When the (010) facet of monoclinic Sr2AlGeP (space group P21/m) (slab thickness = 8.5 Å) is calculated with DFT (LDA) (remark: doubtful: it includes the strain energy of another functional's geometry), the surface energy σ is 0.79 J m-2.

We ran r²SCAN+SOC on the (10-11) surface of Ta2N (space group P-31m) (6.7 Å film) (remark: doubtful: it includes the strain energy of another functional's geometry) and found that its surface energy σ is 3.04 J m-2.

We ran MACE-MPA-0 (machine-learned potential) on the (111) facet of fluorite CeO2 (slab thickness = 15.6 Å) and found that its surface energy σ is 0.58 J m-2. Measurements on CeO2 (Fm-3m) find a mean surface energy of 0.86 J/m² (surface enthalpy, hydrated surface, averaged over facets, calorimetry on nanoparticles).

We ran DFT-HSE06 on the (110) facet of tetragonal Sc4RhPd3 (space group P4/mmm) (slab thickness = 6.8 Å) (remark: doubtful: it includes the strain energy of another functional's geometry) and found that its surface energy σ is 1.32 J m-2.

When the (101) facet of tetragonal Rh2Co3 (space group I4/mmm) (slab thickness = 10.3 Å) is calculated with SevenNet-0 (machine-learned potential), the surface energy σ is 2.17 J m-2.

When the (010) facet of orthorhombic Ba3Ga2Ge2 (space group Immm) (slab thickness = 10.0 Å) is calculated with WC (remark: doubtful: it includes the strain energy of another functional's geometry), the surface energy σ is 0.94 J m-2.

When the (101) facet of tetragonal Ta2VMo3 (space group P4/mmm) (slab thickness = 6.0 Å) is calculated with r²SCAN+SOC (remark: doubtful: it includes the strain energy of another functional's geometry), the surface energy σ is 3.31 J m-2.

When the (100) facet of tetragonal CaIr2SiGe (space group P4/nmm) (slab thickness = 4.1 Å) is calculated with DFT-r2SCAN, the surface energy σ is 1.44 J m-2.